{"compound": "ScVF6", "space_group": "P-31m", "method": "PBE+D3(BJ)", "enthalpy of formation [eV per atom]": -3.13}
{"compound": "In₄Se₃S", "space_group": "No. 187", "method": "optB88-vdW", "enthalpy of formation [eV per atom]": -0.58}